Relaxed structures from a DFT study of atomic O adsorbed on Mo(321) precovered with 1.2 PhEt per nm²

They can include metastable forms and reference structures, such as a clean host or a free molecule. Learned potentials proposed many of the starting structures, and made any amorphous part.

A slab (C16H20Mo99O), relaxed in rev-vdW-DF2 with the first 45 atoms held:
136
Lattice="13.6343 0 0 -5.9991 12.2436 0 0 0 27.5" pbc="T T F"
Mo 0 0 6
Mo 2.363 1.36 6
Mo 4.727 2.721 6
Mo 7.09 4.081 6
Mo 9.453 5.442 6
Mo -1.818 6.802 6
Mo 0.545 8.162 6
Mo 2.909 9.523 6
Mo 5.272 10.883 6
Mo 9.271 0.291 6.841
Mo 11.635 1.652 6.841
Mo 0.364 3.012 6.841
Mo 2.727 4.373 6.841
Mo 5.09 5.733 6.841
Mo 7.453 7.093 6.841
Mo -3.818 8.454 6.841
Mo -1.454 9.814 6.841
Mo 0.909 11.175 6.841
Mo 4.908 0.583 7.683
Mo 7.272 1.943 7.683
Mo 9.635 3.304 7.683
Mo -1.636 4.664 7.683
Mo 0.727 6.025 7.683
Mo 3.09 7.385 7.683
Mo 5.454 8.745 7.683
Mo 7.817 10.106 7.683
Mo -3.454 11.466 7.683
Mo 0.545 0.875 8.525
Mo 2.909 2.235 8.525
Mo 5.272 3.595 8.525
Mo 7.635 4.956 8.525
Mo 9.998 6.316 8.525
Mo -1.272 7.677 8.525
Mo 1.091 9.037 8.525
Mo 3.454 10.397 8.525
Mo 5.817 11.758 8.525
Mo 9.817 1.166 9.366
Mo 12.18 2.526 9.366
Mo 0.909 3.887 9.366
Mo 3.272 5.247 9.366
Mo 5.636 6.608 9.366
Mo 7.999 7.968 9.366
Mo -3.272 9.328 9.366
Mo -0.909 10.689 9.366
Mo 1.454 12.049 9.366
Mo 3.098 0.11 10.214
Mo 5.461 1.474 10.21
Mo 7.818 2.832 10.226
Mo 10.171 4.203 10.214
Mo -1.095 5.554 10.223
Mo 1.277 6.913 10.226
Mo 3.635 8.277 10.213
Mo 5.997 9.64 10.205
Mo -5.272 11.005 10.218
Mo 5.845 4.495 11.04
Mo 8.197 5.855 11.046
Mo -0.707 8.574 11.038
Mo 1.651 9.931 11.035
Mo 12.387 0.416 11.065
Mo 1.12 1.782 11.074
Mo 3.491 3.142 11.067
Mo -3.084 7.214 11.091
Mo 4.012 11.295 11.09
Mo 8.013 0.701 11.93
Mo 10.382 2.074 11.903
Mo -0.919 3.414 11.867
Mo 1.445 4.775 11.916
Mo 3.826 6.132 11.876
Mo 6.191 7.491 11.867
Mo 8.546 8.876 11.918
Mo -2.723 10.212 11.881
Mo -0.342 11.57 11.873
Mo -0.541 6.428 12.732
Mo 3.665 0.961 12.757
Mo 6.021 2.39 12.766
Mo 8.395 3.694 12.761
Mo 10.746 5.056 12.781
Mo 1.866 7.752 12.754
Mo 4.174 9.143 12.768
Mo 6.563 10.53 12.774
Mo -4.676 11.855 12.795
Mo 1.597 2.594 13.447
Mo -2.554 8.081 13.448
Mo 12.878 1.281 13.472
Mo 3.959 3.991 13.455
Mo 6.361 5.422 13.53
Mo -0.182 9.491 13.532
Mo 4.547 12.142 13.489
Mo 8.697 6.664 13.635
Mo 2.166 10.718 13.642
Mo 6.131 0.336 14.242
Mo 8.607 1.508 14.241
Mo 6.665 8.474 14.246
Mo 10.95 2.901 14.26
Mo -0.397 4.255 14.333
Mo 2.045 5.616 14.317
Mo 4.399 6.917 14.317
Mo -4.483 9.685 14.259
Mo -2.14 11.01 14.326
C 7.587 5.634 15.611
C 1.025 9.735 15.617
O 0.713 5.11 15.652
H 7.866 4.596 15.821
C 6.148 5.949 15.843
H 1.296 8.699 15.847
C -0.414 10.056 15.843
C 8.65 6.608 15.856
C 2.088 10.711 15.863
C 8.206 8.002 16.042
C 1.649 12.104 16.061
H 10.242 5.198 16.184
C 5.813 7.333 16.238
H 3.692 9.322 16.165
C -0.748 11.448 16.218
H 5.595 5.149 16.348
C 6.301 0.166 16.446
H 8.435 0.557 16.431
H -2.923 6.875 16.43
C 6.859 8.299 16.448
H 8.992 8.703 16.41
H -0.964 9.263 16.361
H 4.133 10.998 16.469
C 9.89 6.156 16.608
C 3.325 10.257 16.619
H 4.882 7.493 16.803
H -1.689 11.628 16.765
H 6.07 1.121 16.924
H 6.633 9.256 16.928
C 9.631 6.008 18.112
C 3.051 10.063 18.116
H 8.839 5.268 18.303
H 2.278 9.296 18.278
H 10.541 5.677 18.633
H 9.311 6.963 18.557
H 3.963 9.744 18.644
H 2.701 10.997 18.582

A slab (C16H20Mo99O), relaxed in rev-vdW-DF2 with the first 45 atoms held:
136
Lattice="13.6343 0 0 -5.9991 12.2436 0 0 0 27.5" pbc="T T F"
Mo 0 0 6
Mo 2.363 1.36 6
Mo 4.727 2.721 6
Mo 7.09 4.081 6
Mo 9.453 5.442 6
Mo -1.818 6.802 6
Mo 0.545 8.162 6
Mo 2.909 9.523 6
Mo 5.272 10.883 6
Mo 9.271 0.291 6.841
Mo 11.635 1.652 6.841
Mo 0.364 3.012 6.841
Mo 2.727 4.373 6.841
Mo 5.09 5.733 6.841
Mo 7.453 7.093 6.841
Mo -3.818 8.454 6.841
Mo -1.454 9.814 6.841
Mo 0.909 11.175 6.841
Mo 4.908 0.583 7.683
Mo 7.272 1.943 7.683
Mo 9.635 3.304 7.683
Mo -1.636 4.664 7.683
Mo 0.727 6.025 7.683
Mo 3.09 7.385 7.683
Mo 5.454 8.745 7.683
Mo 7.817 10.106 7.683
Mo -3.454 11.466 7.683
Mo 0.545 0.875 8.525
Mo 2.909 2.235 8.525
Mo 5.272 3.595 8.525
Mo 7.635 4.956 8.525
Mo 9.998 6.316 8.525
Mo -1.272 7.677 8.525
Mo 1.091 9.037 8.525
Mo 3.454 10.397 8.525
Mo 5.817 11.758 8.525
Mo 9.817 1.166 9.366
Mo 12.18 2.526 9.366
Mo 0.909 3.887 9.366
Mo 3.272 5.247 9.366
Mo 5.636 6.608 9.366
Mo 7.999 7.968 9.366
Mo -3.272 9.328 9.366
Mo -0.909 10.689 9.366
Mo 1.454 12.049 9.366
Mo 3.09 0.116 10.205
Mo 5.454 1.483 10.22
Mo 7.824 2.832 10.216
Mo 10.189 4.196 10.209
Mo -1.091 5.553 10.225
Mo 1.263 6.924 10.213
Mo 3.631 8.275 10.223
Mo 6.004 9.634 10.227
Mo -5.271 10.997 10.211
Mo 12.381 0.407 11.035
Mo -3.057 7.218 11.041
Mo -0.709 8.576 11.046
Mo 4.019 11.295 11.039
Mo 1.108 1.774 11.087
Mo 3.481 3.138 11.063
Mo 5.847 4.505 11.074
Mo 8.218 5.866 11.067
Mo 1.645 9.937 11.087
Mo 8.004 0.691 11.879
Mo 10.384 2.048 11.871
Mo -0.897 3.418 11.93
Mo 1.474 4.796 11.901
Mo 3.803 6.136 11.87
Mo 6.166 7.494 11.913
Mo 8.555 8.854 11.874
Mo -2.72 10.211 11.873
Mo -0.359 11.593 11.923
Mo 4.182 9.151 12.731
Mo 6.585 10.47 12.745
Mo 3.656 1.008 12.776
Mo 6.052 2.329 12.798
Mo 8.395 3.688 12.755
Mo 10.743 5.113 12.771
Mo -0.515 6.407 12.761
Mo 1.832 7.781 12.787
Mo -4.733 11.857 12.777
Mo 6.323 5.314 13.445
Mo 2.172 10.806 13.448
Mo 1.636 2.624 13.487
Mo 3.973 4 13.47
Mo 8.69 6.73 13.451
Mo -2.546 8.151 13.541
Mo 4.551 12.218 13.538
Mo 12.902 1.191 13.619
Mo -0.202 9.376 13.617
Mo 10.857 3.066 14.244
Mo -0.303 4.232 14.242
Mo -2.224 11.229 14.247
Mo 6.242 0.162 14.268
Mo 8.588 1.49 14.321
Mo 2.038 5.624 14.263
Mo 4.31 6.97 14.333
Mo 6.745 8.325 14.304
Mo -4.511 9.675 14.337
C 11.751 0.273 15.646
C -1.336 8.428 15.649
O 5.438 7.827 15.651
C 10.307 0.57 15.848
C 12.754 1.302 15.855
H -1.021 7.403 15.864
C -2.782 8.707 15.857
C -0.335 9.454 15.861
H 6.052 11.493 15.884
C 12.309 2.678 16.111
C -0.787 10.831 16.103
H 0.098 1.002 16.247
C 9.947 1.964 16.21
H 0.644 9.149 16.245
H 8.222 9.993 16.181
C -3.171 10.085 16.254
H -3.312 7.888 16.355
H 3.764 12.017 16.368
C 10.953 2.967 16.476
H -0.55 3.38 16.489
C -2.152 11.076 16.477
H -0.027 11.539 16.497
H 8.983 2.123 16.728
H 9.582 4.556 16.93
H -2.353 5.038 16.93
C -4.537 10.295 16.872
H -2.425 12.027 16.945
H -4.692 11.372 17.041
C 10.593 4.228 17.227
H 8.897 8.413 17.97
C 8.843 9.495 18.154
H 7.843 9.716 18.553
C 10.656 4.017 18.747
H -4.041 9.755 18.915
H 9.96 3.228 19.066
H 11.668 3.721 19.061
H 10.39 4.942 19.279

A slab (C16H20Mo99O), relaxed in rev-vdW-DF2 with the first 45 atoms held:
136
Lattice="13.6343 0 0 -5.9991 12.2436 0 0 0 27.5" pbc="T T F"
Mo 0 0 6
Mo 2.363 1.36 6
Mo 4.727 2.721 6
Mo 7.09 4.081 6
Mo 9.453 5.442 6
Mo -1.818 6.802 6
Mo 0.545 8.162 6
Mo 2.909 9.523 6
Mo 5.272 10.883 6
Mo 9.271 0.291 6.841
Mo 11.635 1.652 6.841
Mo 0.364 3.012 6.841
Mo 2.727 4.373 6.841
Mo 5.09 5.733 6.841
Mo 7.453 7.093 6.841
Mo -3.818 8.454 6.841
Mo -1.454 9.814 6.841
Mo 0.909 11.175 6.841
Mo 4.908 0.583 7.683
Mo 7.272 1.943 7.683
Mo 9.635 3.304 7.683
Mo -1.636 4.664 7.683
Mo 0.727 6.025 7.683
Mo 3.09 7.385 7.683
Mo 5.454 8.745 7.683
Mo 7.817 10.106 7.683
Mo -3.454 11.466 7.683
Mo 0.545 0.875 8.525
Mo 2.909 2.235 8.525
Mo 5.272 3.595 8.525
Mo 7.635 4.956 8.525
Mo 9.998 6.316 8.525
Mo -1.272 7.677 8.525
Mo 1.091 9.037 8.525
Mo 3.454 10.397 8.525
Mo 5.817 11.758 8.525
Mo 9.817 1.166 9.366
Mo 12.18 2.526 9.366
Mo 0.909 3.887 9.366
Mo 3.272 5.247 9.366
Mo 5.636 6.608 9.366
Mo 7.999 7.968 9.366
Mo -3.272 9.328 9.366
Mo -0.909 10.689 9.366
Mo 1.454 12.049 9.366
Mo 3.095 0.119 10.211
Mo 5.461 1.472 10.213
Mo 7.822 2.838 10.208
Mo 10.185 4.192 10.226
Mo -1.088 5.563 10.218
Mo 1.278 6.924 10.232
Mo 3.625 8.272 10.232
Mo 6.004 9.636 10.205
Mo -5.27 10.998 10.201
Mo 8.21 5.854 11.04
Mo -3.068 7.215 11.043
Mo 1.661 9.935 11.048
Mo 4.02 11.303 11.028
Mo 12.379 0.414 11.083
Mo 1.118 1.774 11.061
Mo 3.481 3.145 11.072
Mo 5.854 4.504 11.074
Mo -0.705 8.571 11.095
Mo 8.02 0.693 11.873
Mo 10.375 2.062 11.925
Mo -0.883 3.427 11.903
Mo 1.454 4.78 11.889
Mo 3.822 6.153 11.916
Mo 6.201 7.491 11.877
Mo 8.567 8.848 11.866
Mo -2.717 10.231 11.917
Mo -0.357 11.575 11.879
Mo 4.266 9.175 12.711
Mo 3.689 0.969 12.787
Mo 6.022 2.325 12.759
Mo 8.372 3.758 12.771
Mo 10.75 5.055 12.752
Mo -0.54 6.426 12.775
Mo 6.552 10.517 12.763
Mo -4.701 11.877 12.766
Mo 1.834 7.837 12.881
Mo 12.916 1.245 13.496
Mo 1.614 2.56 13.483
Mo 3.961 3.957 13.471
Mo 6.328 5.364 13.472
Mo 8.726 6.783 13.532
Mo -0.187 9.467 13.451
Mo 2.193 10.889 13.53
Mo -2.564 8.014 13.639
Mo 4.535 12.091 13.642
Mo 8.491 1.706 14.245
Mo 10.963 2.869 14.237
Mo 4.386 7.067 14.222
Mo -4.607 9.833 14.244
Mo 6.222 0.132 14.333
Mo -0.346 4.214 14.253
Mo 1.91 5.454 14.262
Mo 6.761 8.284 14.313
Mo -2.119 11.043 14.262
O 2.484 7.267 14.873
C 9.952 6.996 15.616
C 3.392 11.102 15.608
H 10.233 5.959 15.825
C 8.513 7.307 15.846
H 3.664 10.065 15.833
C 1.952 11.42 15.844
C -2.621 7.974 15.857
C 4.454 12.081 15.863
C -3.069 9.368 16.041
C 10.009 1.227 16.069
C 7.614 0.566 16.224
H -1.026 6.568 16.189
C 8.174 8.693 16.236
H 6.058 10.692 16.166
H 10.794 1.926 16.435
H 7.962 6.508 16.353
H -0.557 8.249 16.414
C -4.416 9.663 16.445
H -2.284 10.07 16.407
H 1.405 10.622 16.358
H 12.496 0.124 16.476
C 8.662 1.53 16.452
C -1.376 7.529 16.605
C 5.688 11.626 16.621
H 6.674 0.741 16.774
H 7.244 8.851 16.805
H 8.429 2.486 16.927
H -4.646 10.618 16.924
C -1.626 7.399 18.113
C 5.412 11.426 18.117
H -2.413 6.657 18.317
H 4.636 10.661 18.274
H -1.949 8.357 18.549
H 11.061 0.115 18.586
H -0.712 7.079 18.634
H 6.322 11.103 18.646

A slab (C16H20Mo99O), relaxed in rev-vdW-DF2 with the first 45 atoms held:
136
Lattice="13.6343 0 0 -5.9991 12.2436 0 0 0 27.5" pbc="T T F"
Mo 0 0 6
Mo 2.363 1.36 6
Mo 4.727 2.721 6
Mo 7.09 4.081 6
Mo 9.453 5.442 6
Mo -1.818 6.802 6
Mo 0.545 8.162 6
Mo 2.909 9.523 6
Mo 5.272 10.883 6
Mo 9.271 0.291 6.841
Mo 11.635 1.652 6.841
Mo 0.364 3.012 6.841
Mo 2.727 4.373 6.841
Mo 5.09 5.733 6.841
Mo 7.453 7.093 6.841
Mo -3.818 8.454 6.841
Mo -1.454 9.814 6.841
Mo 0.909 11.175 6.841
Mo 4.908 0.583 7.683
Mo 7.272 1.943 7.683
Mo 9.635 3.304 7.683
Mo -1.636 4.664 7.683
Mo 0.727 6.025 7.683
Mo 3.09 7.385 7.683
Mo 5.454 8.745 7.683
Mo 7.817 10.106 7.683
Mo -3.454 11.466 7.683
Mo 0.545 0.875 8.525
Mo 2.909 2.235 8.525
Mo 5.272 3.595 8.525
Mo 7.635 4.956 8.525
Mo 9.998 6.316 8.525
Mo -1.272 7.677 8.525
Mo 1.091 9.037 8.525
Mo 3.454 10.397 8.525
Mo 5.817 11.758 8.525
Mo 9.817 1.166 9.366
Mo 12.18 2.526 9.366
Mo 0.909 3.887 9.366
Mo 3.272 5.247 9.366
Mo 5.636 6.608 9.366
Mo 7.999 7.968 9.366
Mo -3.272 9.328 9.366
Mo -0.909 10.689 9.366
Mo 1.454 12.049 9.366
Mo 3.088 0.117 10.203
Mo 5.455 1.483 10.22
Mo 7.826 2.83 10.213
Mo 10.188 4.195 10.211
Mo -1.09 5.553 10.226
Mo 1.263 6.925 10.215
Mo 3.632 8.276 10.223
Mo 6.003 9.634 10.226
Mo -5.273 10.997 10.211
Mo 12.378 0.408 11.035
Mo -3.06 7.217 11.042
Mo -0.711 8.575 11.045
Mo 4.021 11.296 11.037
Mo 1.105 1.773 11.086
Mo 3.479 3.138 11.063
Mo 5.851 4.502 11.076
Mo 8.22 5.864 11.069
Mo 1.643 9.938 11.091
Mo 8.004 0.69 11.878
Mo 10.382 2.047 11.878
Mo -0.892 3.422 11.931
Mo 1.474 4.796 11.901
Mo 3.809 6.136 11.865
Mo 6.171 7.495 11.916
Mo 8.552 8.853 11.876
Mo -2.72 10.211 11.869
Mo -0.368 11.592 11.915
Mo 4.183 9.152 12.731
Mo 3.65 1.01 12.77
Mo 6.048 2.329 12.787
Mo 8.398 3.674 12.768
Mo 10.752 5.114 12.771
Mo -0.51 6.414 12.763
Mo 1.838 7.781 12.781
Mo 6.591 10.469 12.751
Mo -4.739 11.865 12.768
Mo 6.324 5.313 13.449
Mo 2.175 10.815 13.446
Mo 1.641 2.622 13.486
Mo 3.973 4.002 13.469
Mo 8.685 6.713 13.457
Mo -2.547 8.146 13.536
Mo 4.544 12.216 13.533
Mo 12.899 1.19 13.63
Mo -0.211 9.383 13.632
Mo 6.22 0.146 14.239
Mo 10.887 3.076 14.246
Mo -0.295 4.233 14.248
Mo -2.254 11.206 14.248
Mo 8.601 1.528 14.349
Mo 2.047 5.626 14.258
Mo 4.33 6.977 14.332
Mo 6.772 8.339 14.316
Mo -4.513 9.643 14.32
C 11.745 0.213 15.641
C -1.327 8.387 15.618
O 5.439 7.829 15.653
H -1.046 7.352 15.84
C -2.77 8.698 15.847
C 10.308 0.524 15.852
C 12.771 1.216 15.859
C -0.269 9.367 15.857
H 6.033 11.423 15.856
C -0.72 10.761 16.04
C 12.347 2.596 16.107
H 0.109 0.892 16.242
H 7.697 1.89 16.183
C 9.942 1.915 16.233
H 1.33 7.966 16.203
C -3.11 10.083 16.241
H -3.318 7.898 16.358
H 1.793 9.649 16.416
H 0.063 11.466 16.405
H 3.763 11.961 16.352
C 10.989 2.883 16.464
H -0.511 3.292 16.487
C -2.067 11.051 16.453
C 0.975 8.93 16.611
H -4.049 10.249 16.793
C 8.587 2.156 16.868
H 10.742 3.832 16.948
H -2.298 12.011 16.922
H 8.458 3.236 17.042
H 8.354 0.271 17.959
C 8.326 1.354 18.148
C 0.725 8.809 18.12
H -0.064 8.07 18.329
H 0.402 9.771 18.549
H 7.339 1.602 18.563
H 1.639 8.492 18.643
H 9.091 1.586 18.904
